| Compound | System | Method | Remark | Electronic reaction energy ΔEr [eV] | ΔG_rxn (200 °C, each gas at 1 bar) [eV] | ΔG_rxn (300 °C, each gas at 1 bar) [eV] | ΔG_rxn (400 °C, each gas at 1 bar) [eV] |
|---|---|---|---|---|---|---|---|
| reaction MoO2Br2(g) + 3 SiH4(g) → Mo(s) + SiBr2(g) + 2 SiH3OH(g) + 2 H2(g) | - | r²SCAN+rVV10//rev-vdW-DF2 | this method missed its lab check, putting depositions too far uphill | -0.83 | -1.44 | -1.60 | -1.76 |
| the reaction WBr5(g) + 3/2 Si3H8(g) → WSi2(s) + 5/2 SiBr2(g) + 6 H2(g) | - | r²SCAN+rVV10//rev-vdW-DF2 | this method missed its lab check, putting depositions too far uphill | -0.49 | -4.07 | -4.74 | -5.41 |
| reaction 1/2 [NiCl2]2(g) + 5/2 SiH3N(CH3)2(g) → NiSi2(s) + 1/2 SiCl4(g) + 5/2 HN(CH3)2(g) + 5/2 H2(g) | - | optB88-vdW//rev-vdW-DF2 | this method missed its lab check, putting depositions too far uphill | -2.74 | -3.70 | -3.92 | -4.13 |
| RuO₄(g) + 8 N₂H₄(g) → Ru(s) + 12 H₂(g) + 8 N₂(g) + 4 H₂O(g) | - | optB88-vdW//rev-vdW-DF2 | this method missed its lab check, putting depositions too far uphill | -8.78 | -21.16 | -23.09 | -25.06 |
| reaction Rh(acac)(CO)2(g) + 3 (CH3)2NNH2(g) → Rh(s) + 3 CH3NCH2(g) + 3 HCN(g) + 4 CO(g) + 13/2 H2(g) | acac: acetylacetonate | optB88-vdW//rev-vdW-DF2 | this method missed its lab check, putting depositions too far uphill | 9.48 | -1.10 | -2.89 | -4.68 |
| reaction RhH(PF3)4(g) + 1/2 Si2H6(g) → RhSi(s) + 4 PF3(g) + 2 H2(g) | - | optB88-vdW//rev-vdW-DF2 | this method missed its lab check, putting depositions too far uphill | 0.15 | -3.16 | -3.77 | -4.38 |
| the reaction 2 RuH2(PF3)4(g) + 3 SiH4(g) → Ru2Si3(s) + 8 PF3(g) + 8 H2(g) | - | optB88-vdW//rev-vdW-DF2 | this method missed its lab check, putting depositions too far uphill | 1.09 | -6.77 | -8.25 | -9.72 |
| reaction Sc(N(CH3)2)3(g) + 3 Al(CH3)3(g) + 3 H2(g) → Al3Sc(s) + 3 HCN(g) + 12 CH4(g) | - | r²SCAN+rVV10//rev-vdW-DF2 | this method missed its lab check, putting depositions too far uphill | -3.27 | -7.48 | -8.36 | -9.21 |
| reaction 4/3 Al(N(CH3)2)3(g) + 1/2 [RhCl(PF3)2]2(g) → RhAl(s) + 1/3 AlCl3(g) + 2 PF3(g) + 4 CH3NCH2(g) + 2 H2(g) | - | rev-vdW-DF2 | this method missed its lab check, putting depositions too far uphill | 3.71 | -1.89 | -2.88 | -3.86 |
| reaction 2 Co(iPr-dad)2(g) + 9 Al(N(CH3)2)3(g) → Co2Al9(s) + 14 CH3CHCH2(g) + 35 HCN(g) + 71/2 H2(g) + 9 CH4(g) | iPr-dad: 1,4-diisopropyl-1,4-diazabutadiene | r²SCAN+rVV10//rev-vdW-DF2 | this method missed its lab check, putting depositions too far uphill | 79.53 | 9.66 | -2.46 | -14.61 |
| reaction 3/13 Al3Ti(s) + Ti(CH3)Cl3(g) → 9/13 AlCl3(s) + TiC(s) + 3/13 TiCl4(g) + 3/2 H2(g) | - | rev-vdW-DF2 | this method missed its lab check, putting depositions too far uphill | -1.64 | -1.83 | -1.82 | -1.82 |
| the reaction IrCp(CO)2(g) + 25/2 O3(g) → Ir(s) + 5 CO2(g) + 2 CO(g) + 25/2 O2(g) + 5/2 H2O(g) | - | optB88-vdW//rev-vdW-DF2 | this method missed its lab check, putting depositions too far uphill | -42.36 | -48.02 | -49.23 | -50.42 |
| reaction Ni(dmap)2(g) + SiH2Cl2(g) → NiSi(s) + 2 CH3N(CH3)CH2C(CH3)O(g) + H2(g) + 2 HCl(g) | dmap: 1-dimethylamino-2-propoxide | r²SCAN+rVV10//rev-vdW-DF2 | this method missed its lab check, putting depositions too far uphill | 1.91 | -0.91 | -1.42 | -1.93 |
| the reaction 3 Ir(Me-amd)(CO)2(g) + 5/2 Si2H6(g) → Ir3Si5(s) + 3 CH3CHNCH3(g) + 3 HCN(g) + 6 CO(g) + 9 H2(g) | Me-amd: N,N'-dimethylacetamidinate | r²SCAN+rVV10//rev-vdW-DF2 | this method missed its lab check, putting depositions too far uphill | 3.42 | -7.13 | -9.04 | -10.95 |
| reaction 2 RhAl(s) + RhF6(g) → 2 AlF3(s) + 3 Rh(s) | - | r²SCAN+rVV10//rev-vdW-DF2 | this method missed its lab check, putting depositions too far uphill | -17.10 | -15.91 | -15.68 | -15.45 |
| the reaction Pt(MeCp)(CH3)3(g) + 2 SiH3Cl(g) → PtSi(s) + cyclo[C(CH2)CHCHCHCH](g) + SiCl2(g) + 3/2 C2H4(g) + 5 H2(g) | - | r²SCAN+rVV10//rev-vdW-DF2 | this method missed its lab check, putting depositions too far uphill | 2.09 | -1.77 | -2.44 | -3.12 |